With DFT-HSE06, we obtain for the boron-titanium pair (B_Mg–Ti_Mg) in MgO (magnesium oxide) (charge +2, spin 1/2, about C1 symmetry, nucleus: O with 1 Ti at 1.97 Å and 4 Mg at 2.03 to 2.12 Å, 1.97 Å from the atom with the most spin) an oxygen-17 hyperfine interaction tensor eigenvalue closest to zero of 1.21 MHz, an intermediate-magnitude principal value of the ¹⁷O hyperfine tensor of 3.31 MHz, a ¹⁷O HFC principal value A_ii (greatest in magnitude) of 4.77 MHz and a core-polarization contribution to the ¹⁷O isotropic hyperfine coupling constant of -1.20 MHz. With r²SCAN with semicore states, we obtain for an O atom (bonded to 2 Ga and 2 Zn at 1.83 to 2.47 Å) in gallium zinc oxide (amorphous, 1 Ga per 1 Zn) (non-defective cell, melt-quench realization 8) (remark: such values missed their lab check; a learned potential made the glass) a NQCC C_Q for ¹⁷O of 4.88 MHz. With r²SCAN+rVV10//rev-vdW-DF2, we obtain for the reaction Ir(MeCp)(chd)* → Ir(chd)* + (MeCp)* on Ir(211) precovered with 7.7 O per nm² (1.82 nm² cell, chd: 1,3-cyclohexadiene) (remark: the same calculation in rev-vdW-DF2 missed its lab check on clean surfaces' barriers; the top lies below the separated reactants or products) a transition-state level on the energy profile, with the gas-phase reactant as zero of -3.02 eV. With DFT-HSE06, we obtain for interstitial hydrogen near the interface between amorphous La₂O₃ and the underlying amorphous SiO₂ (in a-La₂O₃ 2.8 Å from interface 1, nearest neighbours 1 La + 1 O when q = +1, 4 La when q = -1, E_F set at the a-La₂O₃ valence-band edge, reference H₂ molecules) (remark: one site in one model; not checked against measurements) a ΔH_f (q = +1) of -3.16 eV.